Calculated properties

r²SCAN+rVV10 gives R-3m GeSb2Te4(0001) covered by P4_2/mnm MoO2(100), fit 2 (remark: this method failed a lab check: work of separation) an ideal work of separation (W_sep) of 0.195 J/m^2. r²SCAN+rVV10 gives Au(001) in contact with TaC(110) (rock salt structure) a separation work of 2.93 J/m^2, a min(W_sep, 2γ_metal) of 2.79 J/m^2, a contact angle (CA) of 0 deg and a separation between the metal and substrate slabs of 2.13 Å.